With RPBE//rev-vdW-DF2, we obtain for HI(ads) → H(ads) + I(ads) on Co/Si-terminated CoSi(100) with a preadsorbed I coverage of 6.0 nm⁻² (1.17 nm² cell) (remark: it binds differently on the clean surface; the clean surface's value is doubtful) a change in transition-state energy from the clean surface, with both energies relative to the gas of 1.39 eV.
With HSE06+D3(BJ)//r²SCAN+rVV10, we obtain for a single Rh adatom on bare monoclinic WO3(001) (unreacted with the surface) (remark: the same calculation in r2SCAN+rVV10 missed its lab check) an energy released on adsorbing a free atom from vacuum (positive if exothermic) of 2.76 eV.
Calculations on an O atom (bonded to 2 In and 1 Ga at 1.81 to 2.13 Å) in amorphous 5:1:6 indium-gallium-zinc oxide (defect-free, quenched sample 6) with r2SCAN meta-GGA (remark: such values missed their lab check; a learned potential made the glass) yield a ¹⁷O quadrupolar coupling constant C_Q of 4.66 MHz and a quadrupolar asymmetry parameter η_Q of 0.46.
Calculations on S replacing Zr at the I_2 fault, (0001) plane, in zirconium in P63/mmc with r2SCAN meta-GGA (remark: not checked against measurements; a lower structure may be missing; may be too low, as whole planes slid) yield a segregation energy at the site closest to the fault plane (negative = bound) of -0.431 eV.
Calculations on thermal ALD of MoSi2 on Si-terminated hexagonal MoSi2(10-11) from MoO2Br2, then SiH4, then H2 (doses: 10 Pa for 2 s then 100 Pa for 10 s then 100 Pa for 10 s, with 5 s purges) with a mean-field microkinetic model on RPBE//rev-vdW-DF2 (worse than guessing on published processes) (remark: this model missed its lab check; some by-products' volatility is assumed; saturation is unsure, as dense layers rebuild the surface; no growth of MoSi2, with solid SiO2 favoured; that may be false, as this functional puts deposition too far uphill) yield a net number of Mo atoms deposited per unit area per cycle at 100 °C of 0.00 atoms/nm², a net number of Si atoms deposited per unit area per cycle at 100 °C of 0.00 atoms/nm², a net number of Mo atoms deposited per unit area per cycle at 200 °C of 0.00 atoms/nm², a net number of Si atoms deposited per unit area per cycle at 200 °C of 0.0052 atoms/nm², a net number of Mo atoms deposited per unit area per cycle at 300 °C of 0.0053 atoms/nm² and a net number of Si atoms deposited per unit area per cycle at 300 °C of 0.011 atoms/nm².
With harmonic transition-state theory on r²SCAN+rVV10//rev-vdW-DF2, we obtain for the reaction RhCp(CO)2* → RhCp(CO)* + CO* on Rh(211) precovered with 7.9 O per nm² (1.78 nm² cell) (remark: the same calculation in rev-vdW-DF2 missed its lab check on clean surfaces' barriers; the layer rearranges into a higher form than its reference, and a lower one may exist; an adsorbate's ring lies on the surface, and has nearly left its metal; the barrier may be too high, as the path starts above the reactants' lowest state; the slab's lower magnetic state isn't used; may be too fast, as any rise to the separated fragments isn't counted) a log10 k_fwd (s⁻¹) at 200 °C of 6.2, a log10 k_fwd (s⁻¹) at 300 °C of 7.4 and a log10 k_fwd (s⁻¹) at 400 °C of 8.3.
With r2SCAN meta-GGA, we obtain for the recoil ejection of ZnBr from the surface of initially bare amorphous InGaZnO4, then modified (O replaced by 2 Br: 0.9 per nm²) (kick along the outward normal to the group ZnBr as a whole with ligands that it shared with its neighbours, which has 2 Zn-O, 1 Zn-Br and 1 Br-Zn bonds to the surface and whose Zn lies 1.53 Å below the highest atom, 1.16 nm² cell at 0 K) (remark: not checked against measurements; a learned potential made the glass) an energy cost of removing a neutral ZnBr group with both fragment and surface held rigid of 6.60 eV.
With optB88-vdW//rev-vdW-DF2, we obtain for the reaction Ru(dmpd)2(g) + 7/3 H2O(g) → Ru(s) + 11/6 Hdmpd(g) + 7/6 CO2(g) + 7/3 H2(g) (Hdmpd: 2,4-dimethyl-1,3-pentadiene, dmpd: 2,4-dimethylpentadienyl) (remark: this method missed its lab check, putting depositions too far uphill) a reaction energy from total electronic energies of -0.12 eV, a reaction free energy at 200 °C with each gas at 1 bar of -2.11 eV, a reaction free energy at 300 °C with each gas at 1 bar of -2.44 eV and a reaction free energy at 400 °C with each gas at 1 bar of -2.77 eV.
Calculations on Ge on La's site in hexagonal La2O3 in P-3m1 (net spin 0 μB at charge -1 and 1 μB at charge -2) with DD-r²SCAN (remark: one charge is never the lowest (negative U); one vibration describes it poorly; from an extrapolated curve; such values missed their lab check) yield a mean number of phonons emitted (Huang–Rhys factor) on relaxing in charge state -2 from the charge -1 geometry of 100.
With PBEsol on HSE06 geometries, we obtain for the silicon–magnesium complex (SiB–MgB) in boron nitride in F-43m (charge +1, spin 1/2, about Cs symmetry, nucleus: Si with 4 N at 1.65 to 1.69 Å, part of the defect, 4.29 Å from the atom with the most spin) (remark: the isotropic part lacks core polarization) an isotropic hyperfine interaction with the ²⁹Si nucleus of 0.93 MHz and an anisotropic ²⁹Si hyperfine constant b (A∥ = a + 2b) of -0.38 MHz.
With PBEsol on r²SCAN geometries, we obtain for amorphous SiOCN with 11% H and one added Y atom (mean over cells' lowest sites) (remark: not checked against measurements; the glass is a bond-switching model; charge or spin leaves the guest in some cells) a charge-state transition level (1+/0) referenced to the VBM of 3.25 eV.
Calculations on the silicon–niobium complex (SiZr–NbZr) in monoclinic zirconia (charge -1, spin 1, about C1 symmetry, nucleus: Zr with 7 O at 2.07 to 2.26 Å, 3.45 Å from the atom with the most spin) with DD-PBE0 on HSE06 geometries (remark: hardly checked against measurements for such a metal; the isotropic part is numerically unsure by about 3 MHz; the isotropic part lacks core polarization) yield an isotropic ⁹¹Zr HFCC of -3.70 MHz.